Computed values

1. CdZnSnO$_4$ (cadmium zinc tin oxide) (Pmma), substitutional Bi on the Sn site, substitution level 1/4: PET-OMat-S (machine-learned potential) ΔE$_{sub}$ 2.15 eV
2. WSSe (P-3m1), P substituting for Se, 1 in 8: MS2 (remark: doubtful: it includes the strain energy of another functional's geometry) ΔE$_{sub}$ 1.38 eV
3. h-ScN (P6$_3$/mmc), substitutional C on the N site, substitution level 1/16: r²SCAN+D3(BJ) ΔE$_{sub}$ 4.56 eV
4. Hg$_2$SeTe (R3m), substitutional Cu on the Hg site (next to 3 Se and 1 Te), substitution level 1/14: r2SCAN meta-GGA (remark: doubtful) ΔE$_{sub}$ 0.46 eV
5. eta2-AlCu (C2/m), In substituting for Al (next to 6 Al and 6 Cu), 1 in 15: MACE-MPA-0 (machine-learned potential) ΔE$_{sub}$ 0.96 eV
6. MgAgAs-type LuNiSb, substitutional Hf on the Lu site, substitution level 1/8: optB88-vdW (remark: doubtful: it includes the strain energy of another functional's geometry) ΔE$_{sub}$ 0.89 eV
7. WSi2C3 (P3m1), As substituting for C (site 4 of 6), 1 in 24: PET-MAD-S 1.6 (machine-learned potential) ΔE$_{sub}$ 2.90 eV
8. SnGe$_4$SeTe$_4$ (Cm), substitutional I on the Te site (site 4 of 4), substitution level 1/12: r²SCAN+rVV10 ΔE$_{sub}$ 0.52 eV
9. InS (indium sulfide) (P6$_3$/mmc), substitutional Pb on the In site, substitution level 1/16: PBE+D3(BJ) ΔE$_{sub}$ 1.40 eV
10. BiRuO3 (R3c), Sn substituting for Bi, 1 in 6: DFT (PBE) ΔE$_{sub}$ -0.28 eV
11. La$_2$Si$_2$O$_7$ (P2$_1$/m), substitutional Cl on the O site (site 4 of 5), substitution level 1/28: r²SCAN+D3(BJ) (remark: doubtful: it includes the strain energy of another functional's geometry) ΔE$_{sub}$ 5.66 eV
12. Cd3HgTe4 (R3m), P substituting for Te (site 1 of 4), 1 in 16: PBE+D3(BJ) (remark: doubtful: it includes the strain energy of another functional's geometry) ΔE$_{sub}$ 1.51 eV
13. Cu$_2$CdSiSe$_4$ (I-4), substitutional Bi on the Cd site, substitution level 1/4: PBE+D3 (remark: doubtful: it includes the strain energy of another functional's geometry) ΔE$_{sub}$ 2.26 eV
14. HfTiC$_2$ (hafnium titanium carbide) (R-3m), substitutional Nb on the Ti site, substitution level 1/7: DFT (PBEsol) (remark: doubtful: it includes the strain energy of another functional's geometry) ΔE$_{sub}$ 0.12 eV
15. Al2InGaP3As (Cm), Mg substituting for Al (next to 2 As and 2 P), 1 in 12: DFT-LDA (remark: doubtful: it includes the strain energy of another functional's geometry) ΔE$_{sub}$ 1.19 eV
16. CoPdSi (cobalt palladium silicide) (P-62m), substitutional Al on the Si site (next to 6 Co and 3 Pd), substitution level 1/9: r2SCAN meta-GGA (remark: doubtful: it includes the strain energy of another functional's geometry) ΔE$_{sub}$ 0.56 eV